Computed values

a-SiO2 slab with 4.1 surface OH per nm², Ge2H6 adsorbed, surface cell area 1.45 nm²
functional: optB88-vdW//r²SCAN+rVV10
remark: not checked against measurements; one patch of a glass that a learned potential made; the slab has a lower form
molecular E_ads, negative for exothermic adsorption: -0.73 eV

amorphous Si3N4, surface groups: 4.3 NH2/nm² + 4.3 NH/nm², trimethylamine adsorbed, surface cell area 1.16 nm²
functional: rev-vdW-DF2//r²SCAN+rVV10
remark: not checked against measurements; one patch of a glass that a learned potential made; the slab has a lower form
molecular E_ads, negative for exothermic adsorption: -0.52 eV

bare Ru(0001) surface, tricarbonyl(trimethylenemethane)ruthenium adsorbed on a full inhibitor layer of 1-hexyne (bound by BuCCH → C6H9* + ½ H2; 6.3 per nm²), less one molecule per cell,, surface cell area 1.57 nm²
functional: rev-vdW-DF2//r²SCAN+rVV10
remark: not checked against measurements
molecular E_ads, negative for exothermic adsorption: -0.36 eV

clean TiN(100) surface, ethanethiol adsorbed, surface cell area 1.16 nm²
functional: optB88-vdW//r²SCAN+rVV10
remark: not checked against measurements
molecular E_ads, negative for exothermic adsorption: -0.85 eV

bare W(110) surface, MoCl5 adsorbed on a full inhibitor layer of dichlorodimethylsilane (bound by SiMe2Cl2 → SiC2H6* + 2 Cl*; 2.0 per nm²), surface cell area 1.48 nm²
functional: optB88-vdW//r²SCAN+rVV10
remark: not checked against measurements; the inhibitors move aside, over an unknown barrier
molecular E_ads, negative for exothermic adsorption: -2.35 eV

amorphous Al2O3 with 7.2 OH per nm², pyridine adsorbed, 1.11 nm² cell
functional: r²SCAN+rVV10
remark: not checked against measurements; includes a surface proton's move; one patch of a glass that a learned potential made; the slab has a lower form
molecular E_ads, negative for exothermic adsorption: -1.47 eV